DFT-PBEsol predicts that SrLa$_{2}$Cu$_{4}$Ag$_{2}$ (Amm2) has an enthalpy of formation of -0.14 eV/atom.
DFT-HSE06 gives LaLuW$_{2}$O$_{8}$ (C2) (remark: doubtful: it includes the strain energy of another functional's geometry) an enthalpy of formation of -2.71 eV/atom.
DFT-r2SCAN predicts that RbGeF$_{2}$Cl (P2$_{1}$/m) has an enthalpy of formation of -2.26 eV/atom.
DFT-PBEsol gives ordered Hf$_{0.25}$Zr$_{1.75}$S (Cm) an enthalpy of formation of -1.15 eV/atom.
DFT-PBEsol gives SrCa2In2As4 (C2/m) an enthalpy of formation of -0.78 eV/atom.
vdW-DF-cx gives La$_{4}$Ni$_{3}$PtSn$_{2}$ (Cm) (remark: doubtful: it includes the strain energy of another functional's geometry) an enthalpy of formation of -0.64 eV/atom.
optB88-vdW predicts that Ta3Sn (Pm-3n) has an enthalpy of formation of 0.00 eV/atom.
MACE-MPA-0 (machine-learned potential) predicts that Hf$_{3}$CSb (Cmcm) has an enthalpy of formation of -0.73 eV/atom.
DFT-r2SCAN predicts that La$_{5}$As$_{4}$Bi (R-3m) has an enthalpy of formation of -1.73 eV/atom.
DFT (LDA) gives CaPdCd (Pnma) (remark: doubtful: it includes the strain energy of another functional's geometry) an enthalpy of formation of -0.60 eV/atom.
DFT-r2SCAN predicts that La$_{2}$H$_{5}$ (I4$_{1}$/amd) (remark: doubtful: it includes the strain energy of another functional's geometry) has an enthalpy of formation of -0.72 eV/atom.
WC gives Sr₂Sc₂CuAgTe₆ (Amm2) (remark: doubtful: it includes the strain energy of another functional's geometry) an enthalpy of formation of -1.11 eV/atom.
SOGGA predicts that Fe$_{9}$S$_{8}$ (Fm-3m) (remark: doubtful: it includes the strain energy of another functional's geometry) has an enthalpy of formation of -0.49 eV/atom.
DFT-r2SCAN gives Sc$_{2}$VAlO$_{6}$ (R3) an enthalpy of formation of -3.37 eV/atom.
DFT-HSE06 gives Zr$_{8}$Ir$_{5}$RhCo$_{2}$ (Cm) (remark: doubtful: it includes the strain energy of another functional's geometry) an enthalpy of formation of -0.78 eV/atom.
vdW-DF-C09 predicts that an atomically thin sheet of GaTeSiAs (P3m1) (layer count 1) (remark: doubtful: it includes the strain energy of another functional's geometry) has an enthalpy of formation of -0.03 eV/atom.